Calculations on N_{O} in montroydite (mercuric oxide) (space group Pnma) (1 out of 16) with r2SCAN+D4 yield a net spin magnetisation per cell of 1 μ_B and a maximum local spin moment of 0.596 μ_B.
With DFT (LDA), we obtain for a neutral As vacancy in ilmenite-type LiAsO3 (space group R-3) (40-atom cell) a net spin magnetisation per cell of 5.001 μ_B and a maximum local spin moment of 0.536 μ_B.
Calculations on Ga_{Zn} in Mg₂ZnO₃ (space group P3̄m1) (1 out of 4) with PBE0 (remark: doubtful) yield a net spin magnetisation per cell of 0.500 μ_B and a maximum local spin moment of 0.216 μ_B.
Calculations on V_{Si} (q = 0) (site 3 of 3) in orthorhombic barium disilicide (24-atom host supercell) with WC yield a net spin magnetisation per cell of 1.943 μ_B and a maximum local spin moment of 0.359 μ_B.
With SCAN, we obtain for vanadium substituting for titanium (site 2 of 2) in BST50 (space group Pm) (with 25% vanadium) a net spin magnetisation per cell of 1 μ_B and a maximum local spin moment of 0.845 μ_B.
With DFT-PBE, we obtain for Mg_{Fe} in HFeSe₂ (space group Pnnm) (with 25% magnesium and +0.8% equibiaxial strain parallel to (001) in the ordered crystal's frame) a net spin magnetisation per cell of 3.645 μ_B and a maximum local spin moment of 1.153 μ_B.
Calculations on Cd_{Ga} in IGZO (space group R3m) (1 out of 4) with DFT-PBEsol yield a net spin magnetisation per cell of 0.940 μ_B and a maximum local spin moment of 0.191 μ_B.
With DFT-PBEsol, we obtain for Ga_{Si} (site 1 of 2) in LuSi₂NbO₈ (space group I4̄m2) (1 out of 6) (remark: doubtful) a net spin magnetisation per cell of 0.598 μ_B and a maximum local spin moment of 0.108 μ_B.
With r2SCAN+D4, we obtain for V_{Eu} (q = 0) in europium hexaboride (space group Pm3̄m) (28-atom host supercell) a net spin magnetisation per cell of 19.65 μ_B and a maximum local spin moment of 6.600 μ_B.
With DFT-r2SCAN, we obtain for N substituting for O in beta-cristobalite SiO2 (space group I-42d) (1 in 16) a net spin magnetisation per cell of 1 μ_B and a maximum local spin moment of 0.584 μ_B.
Calculations on As substituting for S (site 5 of 6) in MgZn2S3 (space group P3m1) (1 in 24) with DFT-PBEsol (remark: doubtful: the moment doesn't fit the electron count, so bands are partly filled on this k-mesh) yield a net spin magnetisation per cell of 0.778 μ_B and a maximum local spin moment of 0.247 μ_B.
Calculations on Liᵢ (q = 0) in selenium disulfide (space group C2) (24-atom host supercell) with r2SCAN+D3(BJ) yield a net spin magnetisation per cell of 1 μ_B and a maximum local spin moment of 0.292 μ_B.
Calculations on Ta_{Nb} in TiNbCo₄ (space group F4̄3m) (1 out of 4) with DFT-PBE (remark: doubtful) yield a net spin magnetisation per cell of 6.258 μ_B.
With DFT (LDA), we obtain for Cd_{Al} in a sheet of aluminum chloride (1 out of 8) a net spin magnetisation per cell of 1 μ_B and a maximum local spin moment of 0.078 μ_B.
With DFT (LDA), we obtain for V_{Sn} (q = 0) in Sn₂GeSiO₈ (space group Cmmm) (24-atom host supercell) (remark: doubtful: the moment doesn't fit the electron count, so bands are partly filled on this k-mesh) a net spin magnetisation per cell of 0.944 μ_B and a maximum local spin moment of 0.184 μ_B.
With DFT-PBE, we obtain for V_{Mg} (q = 0) in wurtzite magnesium oxide (48-atom host supercell) a net spin magnetisation per cell of 2 μ_B and a maximum local spin moment of 0.343 μ_B.
With DFT (LDA), we obtain for vanadium substituting for titanium in PZT 50/50 (space group P4mm) (1 out of 4) a net spin magnetisation per cell of 1 μ_B.
Calculations on V_{Hf} (q = 0) (site 2 of 2) in Hf₂ZrSnO₈ (space group Pmmm) (24-atom host supercell) with vdW-DF yield a net spin magnetisation per cell of 4 μ_B and a maximum local spin moment of 0.717 μ_B.
With AM05, we obtain for Se_{Br} in rock-salt sodium bromide (space group Fm3̄m) (1 out of 16) a net spin magnetisation per cell of 1 μ_B and a maximum local spin moment of 0.757 μ_B.
Calculations on C_{N} (site 1 of 6) in GaAl₅N₆ (space group Cm) (with 5.56% carbon) with DFT (LDA) yield a net spin magnetisation per cell of 1 μ_B and a maximum local spin moment of 0.529 μ_B.
Calculations on Mg substituting for Al in Sr2AlTaO6 (space group C2/m) (1 in 4) with DFT-PBEsol (remark: doubtful) yield a net spin magnetisation per cell of 0.365 μ_B and a maximum local spin moment of 0.019 μ_B.
With PBE+D3(BJ), we obtain for a neutral Al vacancy (site 2 of 3) in GaAlN2 (space group P3m1) (48-atom cell) a net spin magnetisation per cell of 3 μ_B and a maximum local spin moment of 0.264 μ_B.
Calculations on Pb_{In} in Y₃In₂N₅ (space group R3̄m) (1 out of 6) with DFT-r2SCAN yield a net spin magnetisation per cell of 1 μ_B and a maximum local spin moment of 0.155 μ_B.
With DFT-PBEsol, we obtain for Cu_{Se} (q = 0) in chalcopyrite copper indium diselenide (32-atom host supercell) (remark: doubtful) a net spin magnetisation per cell of 0.465 μ_B and a maximum local spin moment of 0.042 μ_B.